compound & symmetry & case & functional & remark & result \\
\hline
In4PdCe (1 1 0) & #63 & 4.4 Å thick & PBEsol+D3(BJ) & doubtful: it includes the strain energy of another functional's geometry & γ_surf 1.41 J m-2 \\
Bi3Mn2 & #167 & - & DFT-PBEsol & - & net spin moment 1.18 μB per atom \\
In2MgSr3 & - & (110) slab, roughly 9 Å in thickness, outermost In sites occupied by Al & SOGGA & doubtful & density of states within about 0.2 eV of the Fermi energy 0.947 states/eV per atom \\
Pt7V & #139 & - & MS1 & - & net spin moment 0.17 μB per atom \\
WPt4Cu3 & I4/mmm & - & DFT (r2SCAN) & - & formation enthalpy -0.20 eV/atom \\
V2Ta Laves phase & #227 & Nb(V), site fraction 1/16 & hybrid DFT (HSE06) & - & density of states within about 0.4 eV of the Fermi energy 0.883 states/eV per atom \\
rhombohedral GeTe & - & Be(Ge), site fraction 1/16 & rev-vdW-DF2 & doubtful: it includes the strain energy of another functional's geometry & energy of substitution 0.34 eV \\
Cd2MgTe3 (1 1 0) & #36 & 4.5 Å thick & DFT (r2SCAN) & - & γ_surf 0.26 J m-2 \\
kesterite-type ZnCu2GeS4 & - & Ir(Ge), site fraction 1/4 & HLE16 & doubtful & net μ_spin per cell 1.003 μB; largest single-site spin moment (m_max) 0.617 μB \\
FeMn2Sr3O9 & #156 & V(Mn)^× (site 1 of 2), 45-atom simulation cell & r2SCAN+rVV10 & - & density of states within about 0.4 eV of the Fermi energy 0.378 states/eV per atom; spin polarization P close to the Fermi level -44.84 %; net μ_spin per cell 6.983 μB; largest single-site spin moment (m_max) 2.531 μB \\
Fe2Pt4Ni3 & C2/m & neutral Fe-on-Ni antisite (next to 4 Fe and 8 Pt), 36-atom cell & hybrid DFT (HSE06) & - & density of states within about 0.4 eV of the Fermi energy 0.314 states/eV per atom; spin polarization P close to the Fermi level -33.68 %; net μ_spin per cell 46.28 μB; largest single-site spin moment (m_max) 3.646 μB \\
Mo5VTi2N4 & #25 & - & HSEsol & - & density of states within about 0.4 eV of the Fermi energy 0.395 states/eV per atom \\
Zn3HgBe2S6 (1 0 0) & #5 & 16.7 Å thick & DFT (LDA) & - & electron affinity 4.13 eV \\
TaZrHfS6 & #8 & - & r2SCAN+D3(BJ) & - & average interlayer spacing 5.872 angstrom \\
Co4PdPt2Mn2 & C2/m & - & PBEsol+DMFT & - & largest screened d-shell local moment in the paramagnetic phase 3.483 μB; highest instantaneous on-site magnetic moment of the d electrons 3.668 μB \\
PuPt & Cmcm & - & DFT-PBEsol & - & density of states within about 0.4 eV of the Fermi energy 3.232 states/eV per atom; spin polarization P close to the Fermi level 85.43 %; largest single-site spin moment (m_max) 4.809 μB \\
Cd2K2F2BrCl3 & #6 & - & DFT-PBEsol & - & alloy formation enthalpy from the P21/m parent compounds KCdFCl2 and KCdFBr2 3.513 meV atom⁻¹ \\
Ga9Co2Sr & #191 & Fe(Co), site fraction 1/4 & PBEsol+DMFT & - & largest screened d-shell local moment in the paramagnetic phase 0.211 μB; highest instantaneous on-site magnetic moment of the d electrons 1.669 μB \\
In2Hf5 & #12 & - & DFT (r2SCAN) & - & density of states within about 0.2 eV of the Fermi energy 0.871 states/eV per atom; Hill-averaged shear modulus G_H 35.44 GPa; modulus of elasticity (Hill average) 95.61 GPa; Poisson's ratio (Voigt–Reuss–Hill average) 0.349; longitudinal wave velocity of the polycrystalline aggregate 3.553 km/s; aggregate shear-wave velocity V_S 1.712 km/s \\
In2ZnSSe3 & #1 & Sb(Se) (site 2 of 3), site fraction 1/15 & DFT (r2SCAN) & - & net μ_spin per cell 1 μB; largest single-site spin moment (m_max) 0.345 μB \\
Ga3In3Sc2N8 & #8 & V(N)^× (site 6 of 8), 32-atom simulation cell & AM05 & doubtful & net μ_spin per cell 0.005 μB; largest single-site spin moment (m_max) 0.001 μB \\
CaIrGa3 & I4mm & (100) surface, 8.4 Å film & PET-MAD-S 1.6 (machine-learned potential) & - & γ_surf 0.94 J m-2 \\
SnBe2SiSb3As & #1 & - & DFT (r2SCAN) & - & density 5.045 g/cm3; average nearest-neighbor distance ⟨d_NN⟩ 2.405 angstrom; length of lattice vector a 5.837 angstrom; b-axis length 5.841 angstrom; unit-cell edge length c 7.142 angstrom; mean interatomic distance between arsenic and its 4 nearest neighbouring atoms 2.406 angstrom \\
Yb3Si5 & #157 & Ge(Si) (3-fold site), site fraction 1/15 & hybrid DFT (HSE06) & doubtful & density of states within about 0.4 eV of the Fermi energy 0.379 states/eV per atom \\
GaMoNbTi & #99 & - & HSEsol & - & density of states within about 0.4 eV of the Fermi energy 0.339 states/eV per atom \\
Sc3C & Immm & - & DFT-PBEsol & doubtful: it relaxed to a cell whose proportions differ from the given one's by over 8% & V/N 18.9 Å^3/atom \\
Ir4CuAl5 & P4/mmm & (110) surface, 8.4 Å film & PET-MAD-S 1.6 (machine-learned potential) & - & γ_surf 2.00 J m-2 \\
InGa2AlAs4 & C2/m & neutral In-on-Ga antisite, 32-atom cell & DFT-PBEsol & - & average displacement of first-nearest-neighbor atoms away from the defect site 0.093 angstrom; largest displacement magnitude among host-lattice atoms 0.111 angstrom \\
Pd4Au3 & Immm & (010) surface, 9.9 Å film & MACE-MPA-0 (machine-learned potential) & - & γ_surf 1.38 J m-2 \\
Cr2Ba3S6 & #167 & La(Ba), site fraction 1/12 & BEEF-vdW & not the ground state & net μ_spin per cell 25 μB; largest single-site spin moment (m_max) 3.594 μB \\
SnAl2CdO6 & #146 & Al(Sn)^×, 40-atom simulation cell & DFT (r2SCAN) & - & net μ_spin per cell 1 μB; largest single-site spin moment (m_max) 0.087 μB \\
Co8Zr3Sc & #160 & - & r2SCAN+SOC & - & density of states within about 0.4 eV of the Fermi energy 1.206 states/eV per atom \\